A neutral Cs vacancy (4-fold site) in Cs4ZnAs2 in R-3m (28-atom cell) was studied in r2SCAN+D4 (remark: doubtful), where its net spin magnetic moment per cell equals 0.250 Bohr magnetons and its max. atomic spin moment m$_{s}$ equals 0.016 Bohr magnetons.
Within HSE06, palladium replacing calcium (Pd$_{Ca}$) in cubic monocalcium silicate perovskite (12.5% Pd-doped) (remark: doubtful: the cells may differ in a second way, such as a distortion that only some of them made, so their differences needn't come from the stated change) is found to have a calculated largest gap near E$_{F}$ of 3.868 eV and a calculated highest occupied to lowest unoccupied eigenvalue gap of 1.584 eV.
trigonal CdZn$_{5}$Se$_{4}$S$_{2}$ in P31m was studied in PBEsol, where its calculated VBM–CBM gap equals 1.15 eV.
hexagonal titanium(II) telluride (TiTe) in P-6m2 was studied in PBEsol+DMFT, where its calculated VBM–CBM gap equals 0.00 eV.
Within HSE06, the (110) face of tetragonal lithium aluminium oxide (LiAlO$_{2}$) in I4$_{1}$/amd (9.6 Å slab) is found to have a calculated smallest direct gap of 5.291 eV.
trigonal MoRu$_{5}$Co in P3m1 was studied in PBEsol, where its DOS within ~0.4 eV of E$_{F}$ equals 0.970 states/eV per atom, its spin polarization near E$_{F}$ equals -1.70 % and its max. atomic spin moment m$_{s}$ equals 1.202 Bohr magnetons.
Germanium replacing arsenic (Ge$_{As}$) in monoclinic K$_{2}$NaInAs$_{2}$ in C2/c (1 of 8 replaced) was studied in PBEsol, where its substitution energy equals 1.51 eV.
Within r2SCAN, the (0001) face of hexagonal Mg$_{3}$YCu$_{3}$ in P6$_{3}$/m (6.5 Å slab) is found to have a calculated VBM–CBM gap of 0.00 eV.
Within r2SCAN+D4, the (101) face of scheelite-type LiBiF$_{4}$ (9.6 Å slab) is found to have a valence band maximum below the vacuum level of 7.09 eV.
Within r2SCAN, tetragonal Nb$_{8}$Pd in I4/mmm is found to have a DOS within ~0.4 eV of E$_{F}$ of 0.879 states/eV per atom.
Within PBEsol, the (110) face of tetragonal Sc$_{4}$TiN$_{5}$ in I4/mmm (4.4 Å slab) is found to have a DOS within ~0.2 eV of E$_{F}$ of 0.193 states/eV per atom.
Within PET-MAD-S 1.6 (machine-learned potential), orthorhombic Cu$_{2}$GeSSe$_{2}$ in Imm2 is found to have a lowest q = 0 optical phonon frequency ν$_{opt}$ (minus sign if imaginary) of 59.90 cm⁻¹.